With hybrid DFT (HSE06), we obtain for K$_{6}$Au$_{2}$SeS$_{3}$ (No. 146) (remark: doubtful: it includes the strain energy of another functional's geometry) a K$_{3}$AuSe$_{2}$–K$_{3}$AuS$_{2}$ mixing energy (R$\bar{3}$c endmembers as reference) of 1.448 meV/atom.